Calculated properties

At the optB88-vdW//rev-vdW-DF2 level, SiH3CH3* on iPr-DAD-precovered Si-terminated CoSi2(111) (0.7 iPr-DAD per nm²) (1.49 nm² cell, iPr-dad: 1,4-diisopropyl-1,4-diazabutadiene) (remark: the same calculation in rev-vdW-DF2 missed its lab check on clean surfaces) shows an Ead (negative = bound) of -0.47 eV.

According to optB88-vdW//rev-vdW-DF2, SiH3CH3 adsorbed on Ni-terminated δ-Ni2Si(100) (axes b < a < c) precovered with 2.9 CH2CHCH2 per nm² (1.05 nm² cell) (remark: the same calculation in rev-vdW-DF2 missed its lab check on clean surfaces; the layer rearranges into a higher form than its reference, and a lower one may exist) has an Ead (negative = bound) of -1.22 eV.

According to optB88-vdW//rev-vdW-DF2, CH3Cl surface species on a NiAl(100) slab with aluminum termination (remark: the same calculation in rev-vdW-DF2 missed its lab check) has an Ead (negative = bound) of -0.52 eV and an energy of formation from CH4(g), HCl(g) and H2(g) of 0.31 eV.

According to rev-vdW-DF2//r2SCAN+rVV10, atomic N adsorbed on Si(111), with one OH on each top Si atom (coverage 0.87 per nm²) (remark: not checked against measurements; a self-trapped state could be lower; the gap nearly closes, so it's sensitive to the cell and method; an idealized termination; a bond of the surface opens) has an energy of adsorption, negative when adsorption is favorable of -4.87 eV and an adsorption energy relative to ½ N2 of 0.29 eV.